Computed values

Within r2SCAN+rVV10, BaRhSb [P2_13] is found to have a bulk modulus K of 65 GPa.
Sc2BiS [R-3m] was studied in r2SCAN meta-GGA, where its bulk modulus K equals 80 GPa.
Pd3AuZn4 [P4/mmm] was studied in r2SCAN meta-GGA, where its bulk modulus K equals 153 GPa.
Ti5WMn6 [Cmmm] was studied in r2SCAN meta-GGA, where its bulk modulus K equals 157 GPa.
Y3Ag4Zn2 [Amm2] was studied in r2SCAN meta-GGA, where its bulk modulus K equals 79 GPa.
Within r2SCAN+U, CaLaCoNbO6 [Pc] is found to have a bulk modulus K of 158 GPa.
ZnNiPdF6 [P-31c] was studied in r2SCAN+U, where its bulk modulus K equals 103 GPa.
Within r2SCAN meta-GGA, YRh6Ga5 [Cmmm] is found to have a bulk modulus K of 184 GPa.
Within r2SCAN meta-GGA, Sr2PdZnGa2 [Ibam] is found to have a bulk modulus K of 41 GPa.
Within r2SCAN meta-GGA, La2CoNi3P4 [P-4m2] is found to have a bulk modulus K of 135 GPa.
Tm2Rh3Ge5 [C2/c] was studied in r2SCAN meta-GGA, where its bulk modulus K equals 140 GPa.
Within r2SCAN meta-GGA, CaY2BiO6 [R3] is found to have a bulk modulus K of 121 GPa.